| Formula | Symmetry | System | Theory | Remark | Result |
|---|---|---|---|---|---|
| gaseous BH | - | - | ωB97M-V//PBE0-D3(BJ) | - | ground-state spin multiplicity 1 |
| bare Cu(111) slab | - | reaction benzotriazole → C6H4N3* + H* (by C-H scission), lateral cell area 0.88 nm², under 10 Pa of gas | transition-state theory on r2SCAN+rVV10 | this method missed its lab check on sticking probabilities; assumes that the H is carried off; with estimated vibrations | log10 of the net rate per site in s⁻¹, ignoring competing reactions (150 °C) 0.8; log10 of the net rate per site in s⁻¹, ignoring competing reactions (250 °C) 0.6; log10 of the net rate per site in s⁻¹, ignoring competing reactions (350 °C) 0.5; log10 of the net rate per site in s⁻¹, ignoring competing reactions (450 °C) 0.4 |
| Si(100)-(2×1), with one H on each dimer atom | - | reaction Si-H* + MoCl5 → Si-Cl* + MoHCl4 at a full inhibitor layer of butylphosphonic acid (bound by BuPO3H2 + H* → PC4H10O3* + H2; 5.1 per nm²), less one molecule per cell,, 1.18 nm² cell | optB88-vdW//r2SCAN+rVV10 | not checked against measurements; a structure isn't fully relaxed; from a constrained structure, not a true saddle | transition-state energy (relative to the separated reactants) 1.45 eV; activation barrier (from the adsorbed state) 2.33 eV; shift of the transition-state energy by the inhibitor (inhibited less uninhibited surface, each at its best site) 1.64 eV |
| a vacancy of Ta in amorphous TaB2 | - | mean over sites | r²SCAN | not checked against measurements; a learned potential made the glass; sites were chosen for an easy hop of the host's atom | barrier for a neighbouring Ta atom to hop in 1.90 eV |
| gaseous Nb(NtBu)(NEt2)2 | - | name: (tert-butylimido)bis(diethylamido)niobium | ωB97X-D3(BJ) | - | zero-point energy 11.059 eV |
| splitting of CHCHCH* into C2H2* + CH* on the mixed nickel/silicon-terminated NiSi(111) surface | - | - | harmonic transition-state theory on optB88-vdW//rev-vdW-DF2 | the same calculation in rev-vdW-DF2 missed its lab check on barriers; a much lower path may exist | log10 of the forward rate constant in s⁻¹ (200 °C) -4.2; log10 of the forward rate constant in s⁻¹ (300 °C) -1.2; log10 of the forward rate constant in s⁻¹ (400 °C) 0.9; log10 of the backward rate constant in s⁻¹ (300 °C, per site at unit coverages) 0.7 |
| TaCl5 on dried a-SiO2, free OH density 1.4 × 10¹⁴ cm⁻², with strained, exposed Si | - | coverage 0.69 per nm², reacted: its Ta on 1 O, 1 of its Cl on 1 Si, inserted into a surface bond, and in the surface 1 Si-O bond opened | ωB97M-V//r2SCAN+rVV10 | the same calculation in r2SCAN+rVV10 missed its lab check; one small patch, and a learned potential made the glass; the surface is metastable, as it has a lower form; other products may be lower | reactive adsorption energy from the gas (negative if exothermic) -2.18 eV |
| In2PtSr | Cmcm | r2SCAN-relaxed structure, a < c < b | HSE06 | - | ballistic conductance per area (across the (001) plane) 0.480 ×10¹⁵ S/m²; ballistic conductance per area (across the (100) plane) 0.404 ×10¹⁵ S/m²; ballistic conductance per area (across the (010) plane) 0.301 ×10¹⁵ S/m²; ballistic conductance per area (across the (110) plane) 0.392 ×10¹⁵ S/m²; ballistic conductance per area (across the (101) plane) 0.414 ×10¹⁵ S/m²; ballistic conductance per area (across the (011) plane) 0.447 ×10¹⁵ S/m² |
| bare (001) face of tetragonal-phase SrTiO3, terminated by a TiO2 plane | - | etch step HBr(g) → Br (on 1 Ti) + H (on 1 O) (HBr splitting its H-Br bond, starting over Ti and O), surface unit cell of 1.21 nm² | RPBE//r2SCAN+rVV10 | not checked against measurements | reaction energy (from the separated reactants to the product) -1.32 eV |
| the reaction H2* → 2 H* on Al-terminated RuAl(100) precovered with 7.4 Al per nm² | - | 1.07 nm² cell | harmonic transition-state theory on rev-vdW-DF2 | this method missed its lab check on clean surfaces' barriers; a stray imaginary mode, so a lower structure may lie near | log10 of the forward rate constant in s⁻¹ (200 °C) 2.8; log10 of the forward rate constant in s⁻¹ (300 °C) 4.0; log10 of the forward rate constant in s⁻¹ (400 °C) 4.8 |
| decomposition of surface-bound BH2OH to surface-bound BHOH and hydrogen adatom on Mo(110) | - | - | r2SCAN+rVV10//rev-vdW-DF2 | the same calculation in rev-vdW-DF2 missed its lab check | activation barrier from the adsorbed reactant 0.31 eV; energy of the transition state relative to the gas-phase reactant -2.11 eV |
| HF2⁻-mediated Ge–Sn bond scission in the GeSn model cluster GeH2(OH)-SnH3 in water | - | reactants plus 3 explicit H2O, etchant conc. 1 M, direct non-adduct route | ωB97M-V/SMD//B3LYP-D4 | this method missed its lab check | gas-phase electronic part of the Gibbs energy barrier at 25 °C -49.1 kJ/mol; continuum solvation part of the Gibbs energy barrier at 25 °C 97.7 kJ/mol; zero-point part of the Gibbs energy barrier at 25 °C 2.4 kJ/mol; thermal enthalpy part of the Gibbs energy barrier at 25 °C -1.5 kJ/mol; entropic (-TΔS) part of the Gibbs energy barrier at 25 °C 56.0 kJ/mol |